Simulation summary

SrCaAg in I4mm, (1 0 0) facet, 3.8 Å thick film; DFT (PBEsol) (remark: doubtful: the cells may differ in a second way, such as a distortion that only some of them made, so their differences needn't come from the stated change); density of states within about 0.2 eV of the Fermi energy 0.426 states/eV per atom
NiAu2Zn2, (001) thin film, thickness: approx. 11 Å, indexing: ordered cell, substitution: Mg for outermost Zn; r2SCAN meta-GGA; density of states within about 0.2 eV of the Fermi energy 0.429 states/eV per atom
IrRhZnGa in F-43m; HSE06 hybrid DFT; density of states within about 0.2 eV of the Fermi energy 0.201 states/eV per atom; mean carrier speed at the Fermi energy 11.10 10⁵ m/s
CoGaGe, (110) thin film, thickness: approx. 10 Å, indexing: ordered cell, substitution: Ni for outermost Co; DFT (PBEsol); density of states within about 0.2 eV of the Fermi energy 0.628 states/eV per atom
Au3Sn2Sb, (110) thin film, thickness: approx. 13 Å, indexing: ordered cell, substitution: In for outermost Sn; r2SCAN meta-GGA; density of states within about 0.2 eV of the Fermi energy 0.373 states/eV per atom
Mg3Ge2 in P43212, (1 0 0) facet, 5.3 Å thick film; DFT-LDA (remark: doubtful); density of states within about 0.2 eV of the Fermi energy 0.312 states/eV per atom
RhNiCuGa in F-43m, (1 1 0) facet, 4.1 Å thick film; EV93; density of states within about 0.2 eV of the Fermi energy 0.969 states/eV per atom
HfPd2Au6, (100) thin film, ~12 Å thick, indexed on the ordered crystal's axes; WC; density of states within about 0.2 eV of the Fermi energy 0.446 states/eV per atom
YCuSi3 in P2/m; HSE06 hybrid DFT; density of states within about 0.2 eV of the Fermi energy 0.137 states/eV per atom
TlFeSe2 in C2/m; HISS (remark: not the ground state; doubtful); density of states within about 0.2 eV of the Fermi energy 0.440 states/eV per atom
YTaAl in P4/nmm; OFR2; density of states within about 0.2 eV of the Fermi energy 0.714 states/eV per atom
MgMnRhPt, (110) film, about 9 Å thick; HSE06 hybrid DFT; density of states within about 0.2 eV of the Fermi energy 0.250 states/eV per atom; spin polarization near EF -19.90 %; max. atomic spin moment ms 4.395 Bohr magnetons
Mg3Ir2CuIn3 in P-62m, (10-10) facet, 13.2 Å thick film; TM (remark: doubtful); density of states within about 0.2 eV of the Fermi energy 0.413 states/eV per atom
ZrPdNiSn in F-43m, (1 1 0) facet, 4.5 Å thick film; DFT-LDA; density of states within about 0.2 eV of the Fermi energy 0.875 states/eV per atom
Ag4Al3 in Immm, (100) surface, 6.1 Å film; DFT (PBEsol) (remark: doubtful); density of states within about 0.2 eV of the Fermi energy 0.449 states/eV per atom
Sc2PdCu in P4/mmm, (1 1 0) facet, 6.9 Å thick film; HSE06 hybrid DFT; density of states within about 0.2 eV of the Fermi energy 0.686 states/eV per atom
Hf3NbN4 in R-3m, (11-20) surface, 7.9 Å film; HISS; density of states within about 0.2 eV of the Fermi energy 0.419 states/eV per atom
Mo5Ir4Ni in P4/mmm; DFT (PBEsol); density of states within about 0.2 eV of the Fermi energy 0.651 states/eV per atom; Voigt–Reuss–Hill shear modulus 174.6 GPa; Young's modulus E in the Hill approximation 443.3 GPa; elastic stiffness c11 635.4 GPa; elastic stiffness c12 93.17 GPa; elastic stiffness c13 232.9 GPa
CaMgAgGa in F-43m, (1 1 0) facet, 7.3 Å thick film; DFT-LDA; density of states within about 0.2 eV of the Fermi energy 0.552 states/eV per atom
Au3Ag4Sn2 in C2/m; MVS; density of states within about 0.2 eV of the Fermi energy 0.305 states/eV per atom
Ca5ZnIn4 in P4/mmm, (1 1 0) facet, 10.7 Å thick film; r²SCAN+SOC (remark: doubtful: the cells may differ in a second way, such as a distortion that only some of them made, so their differences needn't come from the stated change); density of states within about 0.2 eV of the Fermi energy 0.517 states/eV per atom
Ta2CoAl3 in P63/mmc, (10-10) surface, 4.4 Å film; PBEsol+SOC; density of states within about 0.2 eV of the Fermi energy 0.883 states/eV per atom; max. atomic spin moment ms 0.462 Bohr magnetons; max. abs. orbital moment on a single atom 0.068 Bohr magnetons
MnPt2Al in P4/mmm, (1 1 0) facet, 12.1 Å thick film; HSE06 hybrid DFT (remark: not the ground state); density of states within about 0.2 eV of the Fermi energy 0.305 states/eV per atom; spin polarization near EF -9.19 %; max. atomic spin moment ms 4.558 Bohr magnetons
Cr3B2 in P4/mbm, (1 0 1) facet, 6.3 Å thick film; r2SCAN meta-GGA (remark: doubtful); density of states within about 0.2 eV of the Fermi energy 0.515 states/eV per atom; spin polarization near EF -5.14 %; max. atomic spin moment ms 2.708 Bohr magnetons